Within rev-vdW-DF2, zirconium replacing hafnium in HfNiSi₂Ti (I4̄m2) (1 out of 5) (remark: doubtful: it includes the strain energy of another functional's geometry) is found to have a substitution energy of -0.33 eV. Within r2SCAN+D3(BJ), lanthanum lutetium oxide (LaLuO₃) (R3̄) (remark: doubtful: it includes the strain energy of another functional's geometry) is found to have a heat of formation of -3.80 eV/atom. Within MACE-MPA-0 (machine-learned potential), Au₂PdZn₃Zr₃ (P6̄2m) is found to have a compression modulus of 117 GPa. Within hybrid DFT (HSE06), ordered Ta₀.₇₅Nb₀.₂₅AsSe (C2) is found to have an atomic volume of 18.6 A^3/atom. Within SevenNet-0 (machine-learned potential), Hg₂In₃Li₃S₂Se₆ (P1) is found to have an atomic volume of 27.0 A^3/atom. Within MS-B86bl, Sr3Al3Si2NbO14 (P321) is found to have a computed energy gap of 4.23 eV. BaBiO₆Rh (P312) was studied in PBEsol+DMFT, where its largest paramagnetic-state d-shell local moment at long times equals 1.265 μ_B and its largest unscreened (instantaneous) d-shell local moment equals 1.828 μ_B. A neutral strontium self-interstitial in Au₂Pd₃Sr (P6/mmm) (calculated in a cell of 36 atoms) was studied in TASK, where its density of states within about 0.4 eV of the Fermi energy equals 0.377 states/eV per atom. A neutral P vacancy (site 2 of 2) in RhAsP (P1) (36-atom cell, from the pure elements) was studied in PET-MAD-S 1.6 (machine-learned potential), where its defect formation enthalpy ΔHf equals 2.79 eV. Iron replacing nickel in Al₆CuNi₂Pt₃ (P2/m) (1 out of 4) was studied in SOGGA (remark: doubtful), where its total spin moment per cell equals 1.071 μ_B. The neutral bismuth vacancy in BiCo₂GaNb₂ (I4̄2d) (calculated in a cell of 24 atoms) was studied in LMBJ, where its computed HOMO-LUMO gap equals 0.000 eV. Within DFT-PBEsol, the (110) facet of Mg₂MnS₆Sc₂ (C2/m) (film thickness 5.2 Å) is found to have a specific surface energy of 0.87 J/m2. Within HISS, the (100) facet of Fe₂Ir₅Ni₂ (C2/m) (film thickness 10.5 Å) (remark: not the ground state; doubtful: it includes the strain energy of another functional's geometry) is found to have a specific surface energy of 2.95 J/m2. A neutral ruthenium antisite on the yttrium site in OPRuY (P4/nmm) (calculated in a cell of 32 atoms) was studied in DFT (r2SCAN), where its average outward displacement of the defect's nearest neighbors equals 0.193 Å and its maximum host-atom displacement equals 0.210 Å. Within DFT (r2SCAN), the (110) facet of MnRhZr₂ (P4/mmm) (film thickness 9.0 Å) is found to have a net spin moment of 0.59 μB per atom. Within vdW-DF-cx, TaW₂ (C2/m) (remark: doubtful: it includes the strain energy of another functional's geometry) is found to have a heat of formation of -0.10 eV/atom.